[r2SCAN] amorphous In-Ga-Zn oxide (In:Ga:Zn = 3:2:1), In atom (bonded to 5 O; to 6 O without the defect; 2.25 Å from the defect) at an O vacancy (charge 0; the missing O was bonded to 2 In and 1 Ga; nearest metals In at 1.8 Å, In at 2.3 Å, Ga at 2.6 Å, Ga at 3.0 Å and Ga at 3.3 Å) (remark: such values missed their lab check, which had only other elements; a learned potential made the glass; it may ionize in a larger cell): quadrupole coupling C_Q of ¹¹⁵In = -193 MHz, field-gradient asymmetry η = 0.63
[rev-vdW-DF2] breakdown of Al(CH3)F already adsorbed on rhodium (111) into AlF* and CH3*: Al-C distance in the transition state (breaking bond) = 2.53 Å, magnitude of the transition state's imaginary frequency (rigid slab) = 59 cm-1, net Bader charge on the adsorbate in the transition state = 1.01 e, zero-point correction to the forward barrier = -0.01 eV
[HSE06 on r2SCAN geometries] amorphous InGaZnO4 of low density (5.24 g/cm³), In atom (bonded to 4 O at 2.04 to 2.09 Å), defect-free, quenched sample 3 (remark: such values missed their lab check, which had only other elements; a learned potential made the glass): quadrupole coupling C_Q of ¹¹⁵In = 233 MHz
[r2SCAN] a-Ga-Zn-O (cation ratio Ga:Zn = 2:1), O atom (bonded to 3 Ga; 2.46 Å from the defect) at an O vacancy holding two H (charge 0; as two H on metals; the missing O was bonded to 3 Ga; nearest metals Ga at 1.9 Å, Ga at 2.0 Å, Ga at 2.4 Å, Ga at 3.3 Å and Ga at 3.4 Å) (remark: such values missed their lab check; a learned potential made the glass; the sign means little, as η is near 1): quadrupole coupling C_Q of ¹⁷O = 4.54 MHz, field-gradient asymmetry η = 0.92